VW in Pm-3m | r²SCAN | formation energy -0.08 eV per atom
Na2NiO2 in R-3m | HSE (remark: doubtful: it relaxed to a cell whose proportions differ from the given one's by over 8%) | formation energy -1.11 eV per atom